Simulation summary

Crystal & Case & Theory & Remark & Result \\
\hline
cleavage of the Si–N bond of the silicon nitride cluster model Si(NHSiH₃)₂F-NHSiH₃ by H₃PO₄ in aqueous solution & plus 3 explicit H2O, etchant conc. 1 M, proceeding associatively & LC-ωPBE-D3(BJ)/SMD//B3LYP-D4 & this method missed its lab check & Gibbs energy of the reactant complex relative to the separated reactants (25 °C) 27.7 kJ/mol; Gibbs energy of the first transition state relative to the separated reactants (Si-O forms, 25 °C) 41.3 kJ/mol; Gibbs energy of the first intermediate relative to the separated reactants (adduct, 25 °C) 27.7 kJ/mol; Gibbs energy of the second transition state relative to the separated reactants (H transfer, 25 °C) 33.8 kJ/mol; Gibbs energy of the second intermediate relative to the separated reactants (adduct, 25 °C) 4.9 kJ/mol; Gibbs energy of the third intermediate relative to the separated reactants (adduct, 25 °C) -7.1 kJ/mol \\
MnF⁻ formation by electron attachment to gas-phase MnOF with loss of a neutral oxygen atom & - & CCSD(T)//ωB97X-D3(BJ) & not checked against measurements & thermochemical threshold energy at 0 K 2.75 eV \\